First-principles data

Cs4RhO4 (100) (I4/m), 4.3 Å slab / MACE-MPA-0 (machine-learned potential) (remark: not the ground state) / surface energy: 0.3 J m-2